Task: estimate the ωB97M-V/SMD//B3LYP-D4 result for the third intermediate in breaking the Ge-O bond of the GeO2 model cluster Ge(OH)3-OGe(OH)3 with HF in water (1 further explicit water, etchant at 1 mol/L, associative path; at this point: adduct).
Answer: Wiberg bond index of the Ge–O bond to the leaving group 0.38, IAO atomic charge at the Ge centre 1.78 e, leaving O atom charge (IAO) -0.80 e and Wiberg bond order (WBO) of the new germanium–fluorine bond 0.53

Q: What does ωB97M-V/SMD//B3LYP-D4 give for the second transition state in the aqueous cleavage of the Ge-O bond of GeF3-OSi(OH)3 (a cluster model of a silicate of Ge) by acid hydrolysis with H3O⁺ (3 further explicit waters, etchant at 1 mol/L, associative path; at this point: Ge-O forms)?
A: The Wiberg bond index of the Ge–O bond to the leaving group is 0.71, the IAO atomic charge at the Ge centre is 1.91 e, the leaving O atom charge (IAO) is -0.98 e and the forming-bond Ge–O Wiberg index is 0.04.

Task: estimate the ωB97M-V/SMD//B3LYP-D4 result for the fifth transition state in the aqueous cleavage of the Ge-O bond of Ge(OH)F2-OSiH3 (a cluster model of SiGe's oxide) by water (3 further explicit waters, in pure water, associative path; at this point: Ge-O breaks).
Answer: Wiberg bond index of the Ge–O bond to the leaving group 0.06, IAO atomic charge at the Ge centre 1.82 e and leaving O atom charge (IAO) -0.91 e

Task: estimate the ωB97M-V/SMD//B3LYP-D4 result for the intermediate in H3O⁺-mediated acid hydrolysis of the Ge-O bond of Ge(SiH3)3-OH, a SiGe cluster model, in aqueous solution (3 further explicit waters, etchant at 1 mol/L, associative path; at this point: adduct) (remark: a structure keeps a stray imaginary mode).
Answer: Wiberg bond index of the Ge–O bond to the leaving group 0.17, IAO atomic charge at the Ge centre 0.25 e and leaving O atom charge (IAO) -0.75 e

Q: What does ωB97M-V/SMD//B3LYP-D4 give for the third intermediate in the aqueous cleavage of the Ge-O bond of Ge(OH)3-OSiH3 (a cluster model of SiGe's oxide) by water (2 further explicit waters, in pure water, associative path; at this point: adduct)?
A: The Wiberg bond index of the Ge–O bond to the leaving group is 0.30, the IAO atomic charge at the Ge centre is 1.74 e and the leaving O atom charge (IAO) is -0.85 e.

Q: What does ωB97M-V/SMD//B3LYP-D4 give for the intermediate in the aqueous cleavage of the Ge-O bond of GeH(GeH3)2-OH (a cluster model of germanium) by water (3 further explicit waters, in pure water, associative path; at this point: adduct)?
A: The Wiberg bond index of the Ge–O bond to the leaving group is 0.32, the IAO atomic charge at the Ge centre is 0.51 e and the leaving O atom charge (IAO) is -0.72 e.

Task: estimate the ωB97M-V/SMD//B3LYP-D4 result for the second intermediate in Ge–O bond cleavage of Ge(OH)-OGeOH (GeO cluster model) by HCl in water (3 further explicit waters, etchant at 1 mol/L, its parts already together, associative path; at this point: adduct).
Answer: Wiberg bond index of the Ge–O bond to the leaving group 0.75, IAO atomic charge at the Ge centre 0.86 e and leaving O atom charge (IAO) -0.91 e